Calculated properties

Mo3Pt12Al (space group P4/mmm), fixed Cr3Pt12Al cell
functional: optB88-vdW
net magnetic moment μ: 0.24 Bohr magnetons per atom

Ni4SnSi3 (space group Cmm2)
functional: HSE06 hybrid DFT
cell volume per atom: 12.6 Å3/atom